Crystal  Case  Method  Remark  Result
reaction AlH3(N(CH3)3)* → AlH3* + N(CH3)3* on Al-terminated Al3Ta(110) precovered with 5.7 I per nm²  surface cell area 1.4 nm²  RPBE//rev-vdW-DF2  the layer rearranges into a higher form than its reference, and a lower one may exist; an adsorbed state may be short-lived; the surface itself rearranges; only an estimate, as no saddle converged  intrinsic activation energy of the surface step, from the adsorbed reactant 0.88 eV
*H2O → *OH + *H on N(CH3)2*-precovered Mo(321), 3.6 N(CH3)2* nm⁻²  surface cell area 1.11 nm²  optB88-vdW//rev-vdW-DF2  the same calculation in rev-vdW-DF2 missed its lab check on clean surfaces' barriers  intrinsic activation energy of the surface step, from the adsorbed reactant 0.32 eV; ETS − E(separately adsorbed products) 2.15 eV; change in transition-state energy from the clean surface, with both energies relative to the gas 0.25 eV
CHCHCHCHCH* → CHCHCHCHC* + H* on the Si-terminated Mo5Si3(110) surface  -  RPBE//rev-vdW-DF2  -  intrinsic activation energy of the surface step, from the adsorbed reactant 0.85 eV
the reaction AlI3* → AlI2* + I* on Al/Ir-terminated IrAl(110) precovered with 2.9 PF3 per nm²  1.02 nm² cell  optB88-vdW//rev-vdW-DF2  the same calculation in rev-vdW-DF2 missed its lab check on clean surfaces' barriers; an adsorbed state may be short-lived; the saddle has no imaginary mode on a rigid slab; the layer rearranges into a higher form than its reference, and a lower one may exist  intrinsic activation energy of the surface step, from the adsorbed reactant 0.08 eV
surface reaction Ta(CH3OH)(CH3O)4N* → Ta(CH3O)4N* + CH3OH* on the N termination of ε-phase TaN(10-11)  -  r2SCAN+rVV10//rev-vdW-DF2  the same calculation in rev-vdW-DF2 missed its lab check; the barrier may be far too high, as the path may not begin at the reactant's lowest pose  intrinsic activation energy of the surface step, from the adsorbed reactant 0.49 eV
reaction CH* → C* + H* on Sc/Si-terminated ScSi(010) (axes c < a < b)  -  r2SCAN+rVV10//rev-vdW-DF2  the same calculation in rev-vdW-DF2 missed its lab check  intrinsic activation energy of the surface step, from the adsorbed reactant 1.33 eV
N2H4* → NH2NH* + H* on Ir(111) precovered with 1.9 hfac nm⁻²  1.61 nm² cell, hfac: hexafluoroacetylacetonate  optB88-vdW//rev-vdW-DF2  the same calculation in rev-vdW-DF2 missed its lab check on clean surfaces' barriers; the barrier may be too high, as the path starts above the reactants' lowest state  intrinsic activation energy of the surface step, from the adsorbed reactant 1.19 eV; ETS − E(separately adsorbed products) 1.06 eV
reaction CH* → C* + H* on Si-terminated tetragonal WSi2(112) precovered with 4.8 F per nm²  surface cell area 1.24 nm²  RPBE//rev-vdW-DF2  the surface itself rearranges  intrinsic activation energy of the surface step, from the adsorbed reactant 1.84 eV; ETS − E(separately adsorbed products) 0.64 eV; change in transition-state energy from the clean surface, with both energies relative to the gas 0.08 eV